DFT results

W4B3 (C2/m)
functional: GGA-PBEsol
calculated bandgap: 0.00 eV

GaNiFeMn (F-43m, #216)
functional: HSE
remark: doubtful: it includes the strain energy of another functional's geometry
formation enthalpy: 0.05 eV/atom

BiSnPt2 (Pmmn, #59)
functional: GGA-PBEsol
wavenumber of the lowest-lying optical phonon at the Brillouin zone centre (negative if imaginary): 45.34 1/cm

FrSbO3 (P-1, #2), neutral V_{Fr}, 30-atom host supercell, chemical potentials taken from the elemental phases
functional: optB86b-vdW
remark: doubtful: it includes the strain energy of another functional's geometry
defect formation enthalpy ΔHf: 4.96 eV

ordered In0.5Ga0.5S (P2_1/m, #11)
functional: HSE
atomic volume: 29.1 Å³ per atom

Pt4Ti3Si4 (C2/m, #12), neutral Pt_{Ti} (13-fold site), calculated in a cell of 33 atoms
functional: PBEsol+DMFT
largest screened d-shell local moment in the paramagnetic phase: 0.474 μ_B
largest unscreened (instantaneous) d-shell local moment: 1.704 μ_B

Sc6RuCo (I4/mmm), (100) surface, 8.9 Å film
functional: HSE
calculated bandgap: 0.00 eV

In6PtSr2 (10-10) surface (P-3m1, #164), 11.2 Å thick layer
functional: HISS+SOC
electron work function: 3.13 eV